DFT results

When yttrium-doped Hf0.25Zr0.75O2, monoclinic P21/c polymorph, 6.25% cation-site substitution, 1.56% of O sites vacant as compensation (cell and ions relaxed to zero stress, single Zr23Hf7Y2O63 SQS cell) is calculated with r²SCAN+rVV10 (remark: not checked against measurements), the ΔE relative to the polar Pca2_1 phase is -27.6 meV per formula unit. We ran PBEsol + harmonic transition-state theory on rescaled r²SCAN geometries and vibrations on N migration by the interstitial mechanism in MoP (P-6m2) (in the fastest direction, within the (001) plane, under 1 bar each of NH3 and H2, as if the solution stayed dilute and no compound formed) (remark: not checked against measurements) and found that its log10 permeability in atoms/(m·s) at 100 °C is -50.2, its log10 permeability in atoms/(m·s) at 400 °C is -17.2 and its log10 permeability in atoms/(m·s) at 800 °C is -1.7.